Simulation summary

Rh(cyclo[CCHCHCHCH]) adsorbed on Al/Rh-terminated RhAl(110) precovered with 3.0 Cl per nm², 1.01 nm² cell by rev-vdW-DF2 → minimum adsorbate–surface Rh–Al distance 2.34 Å, d_min(Rh_ads-Rh_surf) 2.73 Å, minimum adsorbate–surface C–Al distance 1.97 Å, minimum adsorbate–surface C–Rh distance 2.29 Å, length of the longest C-C bond within the adsorbed species 1.47 Å, largest Rh-C bond length inside the adsorbate 2.30 Å